{"formula": "BaCaPb", "sg": "Pnma", "case": "at 1 GPa", "xc": "hybrid DFT (HSE06)", "calculated band-gap energy [eV]": 0.60}
{"formula": "Bi3 Co1 La2 Rh4", "sg": "P-4m2, no. 115", "xc": "HISS", "calculated band-gap energy [eV]": 0.00}
{"formula": "UPdAs2", "sg": "P4/nmm", "xc": "DFT (r2SCAN)", "magnetic moment per atom [μ_B/atom]": 0.38}
{"formula": "Ag1 Cu2 Mn1 Se4", "sg": "Fmm2, no. 42", "xc": "DFT (r2SCAN)", "magnetic moment per atom [μ_B/atom]": 0.26}
{"formula": "C4 Ta1 Ti2 V3", "sg": "P-3m1, no. 164", "case": "at p = 12 GPa", "xc": "AM05", "DOS within ~0.2 eV of EF [states/eV per atom]": 0.586, "spin polarisation near the Fermi level [%]": 6.65, "largest atomic spin magnetic moment [Bohr magnetons]": 0.515}
{"formula": "Cd1 Cu4 S8 Sn2 Zn1", "sg": "C2, no. 5", "case": "-1% (001) biaxial strain", "xc": "DFT (r2SCAN)", "volume [Å^3/atom]": 20.3}
{"formula": "O6 Sr2 Ti1 W1", "sg": "C2/m, no. 12", "case": "-2.4% strain along the [100] axis, no transverse cell relaxation", "xc": "PBEsol+DMFT", "max. long-lived d moment (PM state) [Bohr magnetons]": 0.087, "maximum equal-time d-shell moment [Bohr magnetons]": 1.302, "QP mass enhancement": 1.055}
{"formula": "CH₃Cl", "sg": "P2₁/c, no. 14", "xc": "TASK", "remark": "doubtful: the cells may differ in a second way, such as a distortion that only some of them made, so their differences needn't come from the stated change", "orientationally averaged effective hole mass (harmonic average) [m₀]": 3.048}
{"formula": "Cu4 Mg1 Zr1", "sg": "F-43m, no. 216", "xc": "PET-OMAD-S (machine-learned potential)", "polycrystalline shear modulus in the Voigt-Reuss-Hill approximation [GPa]": 57.29, "VRH Young's modulus [GPa]": 147.8, "C11 [GPa]": 173.6, "C12 [GPa]": 89.53, "C44 [GPa]": 70.48, "Poisson's ratio (Voigt–Reuss–Hill average)": 0.290}
{"formula": "C₂₆H₂₆Br₂N₂Te₃", "sg": "P-1, no. 2", "xc": "DFT (LDA)", "remark": "doubtful: it includes the strain energy of another functional's geometry", "enthalpy of formation [eV per atom]": 0.02}
{"formula": "Ag1 Al2 Cu3 Ir2", "sg": "R3m, no. 160", "case": "-1% (0001) biaxial strain", "xc": "PET-MAD-S 1.6 (machine-learned potential)", "volume [Å^3/atom]": 13.1}
{"formula": "Ca1 Cu2 Ga4 Y1", "sg": "Amm2, no. 38", "xc": "DFT (r2SCAN)", "enthalpy of formation [eV per atom]": -0.49}
{"formula": "Ni7 Pt1", "sg": "P-6m2, no. 187", "case": "+1.2% (0001) biaxial strain", "xc": "r²SCAN+rVV10", "DOS within ~0.2 eV of EF [states/eV per atom]": 1.484, "spin polarisation near the Fermi level [%]": -79.42, "largest atomic spin magnetic moment [Bohr magnetons]": 0.841}
{"formula": "SnSi4", "sg": "I41/amd", "xc": "PET-MAD-S 1.6 (machine-learned potential)", "polycrystalline shear modulus in the Voigt-Reuss-Hill approximation [GPa]": 42.99, "VRH Young's modulus [GPa]": 108.3, "C11 [GPa]": 138.0, "C12 [GPa]": 33.17, "C13 [GPa]": 53.65, "C33 [GPa]": 118.6}
{"formula": "Hf1 O4 Sn1", "sg": "P-4m2, no. 115", "case": "at p = 3 GPa", "xc": "DFT (r2SCAN)", "a [Å]": 3.547, "c [Å]": 5.279, "calculated density [g cm⁻³]": 9.033, "mean nearest-neighbor separation [Å]": 2.028, "shortest Sn nearest-neighbour distance [Å]": 2.034, "longest Sn bond length in the first coordination shell [Å]": 2.034}
{"formula": "Ag2 S1 Si1 Te3 Zn1", "sg": "P1, no. 1", "xc": "DFT (PBEsol)", "conduction-band effective mass [m₀]": 0.10}
{"formula": "S1 Sb1 Sc1 Te2", "sg": "Imm2, no. 44", "xc": "DFT (PBEsol)", "enthalpy of formation [eV per atom]": -0.65}
{"formula": "Ni1 P2 Pd1 Zr4", "sg": "Pm, no. 6", "xc": "DFT (PBEsol)", "DOS within ~0.2 eV of EF [states/eV per atom]": 0.725}
{"formula": "O6 Ru1 Sr2 Zn1", "sg": "C2/m, no. 12", "xc": "DFT (r2SCAN)", "DOS within ~0.2 eV of EF [states/eV per atom]": 0.418, "spin polarisation near the Fermi level [%]": 100, "largest atomic spin magnetic moment [Bohr magnetons]": 1.408}
{"formula": "Bi1 Cs2 I6 In1", "sg": "Fm-3m, no. 225", "xc": "DFT (r2SCAN)", "volume [Å^3/atom]": 49.7}
{"formula": "Cd3 S1 Sn3 Te5", "sg": "Cm, no. 8", "xc": "DFT (PBEsol)", "mean distance d_avg of the 6 nearest atoms from the Cd site [Å]": 3.016}
{"formula": "Pt2 Sn1 U1", "sg": "P6₃/mmc, no. 194", "xc": "DFT (PBEsol)", "a [Å]": 4.129, "c [Å]": 11.43, "calculated density [g cm⁻³]": 14.70, "mean nearest-neighbor separation [Å]": 2.771, "shortest Pt nearest-neighbour distance [Å]": 2.763, "longest Pt bond length in the first coordination shell [Å]": 2.795}
{"formula": "As1 Ga6 P2 Sb3", "sg": "P3m1, no. 156", "xc": "SevenNet-0 (machine-learned potential)", "enthalpy of formation [eV per atom]": -0.22}
{"formula": "CuPdSn6", "sg": "R-3", "xc": "DFT (r2SCAN)", "enthalpy of formation [eV per atom]": 0.02}